gaseous Zn(OAc)2, name: bis(acetato)zinc
functional: G0W0@ωB97X-D3(BJ)//ωB97X-D3(BJ)
remark: not checked against measurements
binding energy of occupied level 14 (counted from the highest, with levels of like energy grouped): 18.7 eV
binding energy of occupied level 15 (counted from the highest, with levels of like energy grouped): 18.7 eV
binding energy of occupied level 16 (counted from the highest, with levels of like energy grouped): 24.4 eV
binding energy of occupied level 17 (counted from the highest, with levels of like energy grouped): 30.4 eV
binding energy of occupied level 18 (counted from the highest, with levels of like energy grouped): 33.4 eV

gaseous TeCl(OEt), name: chloro(ethoxo)tellurium
functional: G0W0@ωB97X-D3(BJ)//ωB97X-D3(BJ)
remark: not checked against measurements
binding energy of occupied level 14 (counted from the highest, with levels of like energy grouped): 31.1 eV

gaseous In(OEt)3, name: triethoxoindium
functional: G0W0@ωB97X-D3(BJ)//ωB97X-D3(BJ)
remark: not checked against measurements
binding energy of occupied level 14 (counted from the highest, with levels of like energy grouped): 23.5 eV
binding energy of occupied level 15 (counted from the highest, with levels of like energy grouped): 23.6 eV
binding energy of occupied level 16 (counted from the highest, with levels of like energy grouped): 24.9 eV
binding energy of occupied level 17 (counted from the highest, with levels of like energy grouped): 24.9 eV
binding energy of occupied level 18 (counted from the highest, with levels of like energy grouped): 25.0 eV
binding energy of occupied level 19 (counted from the highest, with levels of like energy grouped): 30.0 eV

gaseous ZnCl2(py), name: dichloro(pyridine)zinc
functional: G0W0@ωB97X-D3(BJ)//ωB97X-D3(BJ)
remark: not checked against measurements
binding energy of occupied level 14 (counted from the highest, with levels of like energy grouped): 17.1 eV
binding energy of occupied level 15 (counted from the highest, with levels of like energy grouped): 17.2 eV
binding energy of occupied level 16 (counted from the highest, with levels of like energy grouped): 17.4 eV
binding energy of occupied level 17 (counted from the highest, with levels of like energy grouped): 17.5 eV
binding energy of occupied level 18 (counted from the highest, with levels of like energy grouped): 19.0 eV
binding energy of occupied level 19 (counted from the highest, with levels of like energy grouped): 21.7 eV

gaseous SnMe3(CH2SiMe3), name: trimethyl(trimethylsilylmethyl)tin
functional: G0W0@ωB97X-D3(BJ)//ωB97X-D3(BJ)
remark: not checked against measurements
binding energy of occupied level 14 (counted from the highest, with levels of like energy grouped): 22.9 eV

gaseous ZnMe(NMe2), name: (dimethylamido)(methyl)zinc
functional: G0W0@ωB97X-D3(BJ)//ωB97X-D3(BJ)
remark: not checked against measurements
binding energy of occupied level 14 (counted from the highest, with levels of like energy grouped): 21.8 eV
binding energy of occupied level 15 (counted from the highest, with levels of like energy grouped): 22.5 eV
binding energy of occupied level 16 (counted from the highest, with levels of like energy grouped): 26.9 eV

gaseous InEtCl2, name: dichloro(ethyl)indium
functional: G0W0@ωB97X-D3(BJ)//ωB97X-D3(BJ)
remark: not checked against measurements
binding energy of occupied level 14 (counted from the highest, with levels of like energy grouped): 25.6 eV
binding energy of occupied level 15 (counted from the highest, with levels of like energy grouped): 25.8 eV

gaseous [InF3]2, name: indium trifluoride dimer
functional: G0W0@ωB97X-D3(BJ)//ωB97X-D3(BJ)
remark: not checked against measurements
binding energy of occupied level 14 (counted from the highest, with levels of like energy grouped): 37.6 eV

gaseous GaMe2Ph, name: dimethyl(phenyl)gallium
functional: G0W0@ωB97X-D3(BJ)//ωB97X-D3(BJ)
remark: not checked against measurements
binding energy of occupied level 14 (counted from the highest, with levels of like energy grouped): 23.1 eV
binding energy of occupied level 15 (counted from the highest, with levels of like energy grouped): 23.4 eV
binding energy of occupied level 16 (counted from the highest, with levels of like energy grouped): 25.3 eV
binding energy of occupied level 17 (counted from the highest, with levels of like energy grouped): 25.4 eV
binding energy of occupied level 18 (counted from the highest, with levels of like energy grouped): 26.1 eV

gaseous benzotriazole
functional: G0W0@ωB97X-D3(BJ)//ωB97X-D3(BJ)
remark: not checked against measurements
binding energy of occupied level 14 (counted from the highest, with levels of like energy grouped): 20.2 eV
binding energy of occupied level 15 (counted from the highest, with levels of like energy grouped): 20.9 eV
binding energy of occupied level 16 (counted from the highest, with levels of like energy grouped): 21.0 eV
binding energy of occupied level 17 (counted from the highest, with levels of like energy grouped): 24.2 eV
binding energy of occupied level 18 (counted from the highest, with levels of like energy grouped): 26.9 eV
binding energy of occupied level 19 (counted from the highest, with levels of like energy grouped): 28.1 eV

gaseous InCl2(NSi2H6), name: dichloro(disilylamido)indium
functional: G0W0@ωB97X-D3(BJ)//ωB97X-D3(BJ)
remark: not checked against measurements
binding energy of occupied level 14 (counted from the highest, with levels of like energy grouped): 24.2 eV
binding energy of occupied level 15 (counted from the highest, with levels of like energy grouped): 24.5 eV
binding energy of occupied level 16 (counted from the highest, with levels of like energy grouped): 25.0 eV
binding energy of occupied level 17 (counted from the highest, with levels of like energy grouped): 26.1 eV
binding energy of occupied level 18 (counted from the highest, with levels of like energy grouped): 26.4 eV
binding energy of occupied level 19 (counted from the highest, with levels of like energy grouped): 26.8 eV